First-principles data

Crystal & Symmetry & Functional & Remark & Highest optical phonon frequency at Γ [1/cm] \\
\hline
Co2Pd2Ni5 & C2/m, monoclinic & EAM (force field) & without LO-TO splitting & 268 \\